Hg₃Ge₃Si₅O₁₇ (P1, No. 1)
functional: r2SCAN
calculated EP at the smallest direct gap: 0.03 eV

Au₃Rb₃Sb₂ (R-3m, No. 166)
functional: r2SCAN
calculated EP at the smallest direct gap: 0.26 eV

tetragonal MoZnSr₂O₆
functional: r2SCAN
calculated EP at the smallest direct gap: 0.58 eV

CdCs₂Ge₄ (Imm2, No. 44), gap: HSE06, wavelength: 1550, thickness: 500
functional: r²SCAN+rVV10
calculated EP at the smallest direct gap: 0.00 eV

MgNaAs (P4/nmm, No. 129)
functional: r²SCAN+rVV10
calculated EP at the smallest direct gap: 7.41 eV

rutile SnO₂
functional: r²SCAN+rVV10
calculated EP at the smallest direct gap: 0.00 eV
calculated energy of the absorption threshold above the fundamental gap: 0.80 eV

YSBr (Pmmn, No. 59)
functional: r2SCAN
calculated EP at the smallest direct gap: 0.00 eV

HfC₂N₄ (C2/c, No. 15), gap: HSE06, wavelength: 589, thickness: 500
functional: r²SCAN+rVV10
calculated EP at the smallest direct gap: 1.70 eV